Formula & Symmetry & Method & Result \\
\hline
GaCuCoTi & No. 216 & r²SCAN with spin–orbit coupling & magnetic anisotropy energy density -0.078 MJ/m³; magnetocrystalline anisotropy energy -0.025 meV per magnetic atom \\
ZnPd$_{12}$Ni$_{3}$ & No. 123 & r²SCAN with spin–orbit coupling & magnetic anisotropy energy density -0.019 MJ/m³; magnetocrystalline anisotropy energy -0.0091 meV per magnetic atom \\
Co$_{3}$Fe$_{5}$ & No. 71 & r²SCAN with spin–orbit coupling & magnetic anisotropy energy density 0.030 MJ/m³; magnetocrystalline anisotropy energy 0.0022 meV per magnetic atom \\
MnSc$_{3}$B$_{7}$ & No. 63 & r²SCAN with spin–orbit coupling & magnetic anisotropy energy density 0.0050 MJ/m³; magnetocrystalline anisotropy energy 0.0034 meV per magnetic atom \\
FeZnBi$_{2}$O$_{6}$ & No. 146 & r²SCAN with spin–orbit coupling & magnetic anisotropy energy density 0.26 MJ/m³; magnetocrystalline anisotropy energy 0.21 meV per magnetic atom \\
CuPd$_{6}$Fe$_{5}$ & No. 71 & r²SCAN with spin–orbit coupling & magnetic anisotropy energy density 0.053 MJ/m³; magnetocrystalline anisotropy energy 0.011 meV per magnetic atom; μ₀H_a 0.10 T; magnetic hardness parameter √(K/(μ₀M_s²)) 0.20; upper limit of the energy product 97 kJ/m³ \\
Fe3B4 & Immm & r²SCAN with spin–orbit coupling & magnetic anisotropy energy density 0.76 MJ/m³; magnetocrystalline anisotropy energy 0.085 meV per magnetic atom \\
Mn$_{4}$NbHf & No. 164 & r²SCAN with spin–orbit coupling & magnetic anisotropy energy density 0.38 MJ/m³; magnetocrystalline anisotropy energy 0.054 meV per magnetic atom \\
Co$_{2}$FeScC & No. 123 & r²SCAN with spin–orbit coupling & magnetic anisotropy energy density -0.28 MJ/m³; magnetocrystalline anisotropy energy -0.033 meV per magnetic atom \\
Fe5Co2 & I4/mmm & r²SCAN with spin–orbit coupling & magnetic anisotropy energy density -0.0012 MJ/m³; magnetocrystalline anisotropy energy -0.0001 meV per magnetic atom \\
Zr5CoZn4 & P4/mmm & r²SCAN with spin–orbit coupling & magnetic anisotropy energy density 0.036 MJ/m³; magnetocrystalline anisotropy energy 0.040 meV per magnetic atom \\
Ga$_{4}$Co$_{5}$Cr & No. 123 & r²SCAN with spin–orbit coupling & magnetic anisotropy energy density 0.19 MJ/m³; magnetocrystalline anisotropy energy 0.034 meV per magnetic atom; μ₀H_a 1.1 T; magnetic hardness parameter √(K/(μ₀M_s²)) 1.18; upper limit of the energy product 34 kJ/m³ \\
Ni$_{2}$CoSc$_{3}$ & No. 123 & r²SCAN with spin–orbit coupling & magnetic anisotropy energy density -0.050 MJ/m³; magnetocrystalline anisotropy energy -0.029 meV per magnetic atom \\
MnLaAs$_{2}$ & No. 139 & r²SCAN with spin–orbit coupling & magnetic anisotropy energy density 0.77 MJ/m³; magnetocrystalline anisotropy energy 0.43 meV per magnetic atom \\
FeRuSi2 & P4/mmm & r²SCAN with spin–orbit coupling & magnetic anisotropy energy density -0.075 MJ/m³; magnetocrystalline anisotropy energy -0.021 meV per magnetic atom \\
BiFe$_{2}$Sc$_{6}$ & No. 71 & r²SCAN with spin–orbit coupling & magnetic anisotropy energy density 0.025 MJ/m³; magnetocrystalline anisotropy energy 0.015 meV per magnetic atom \\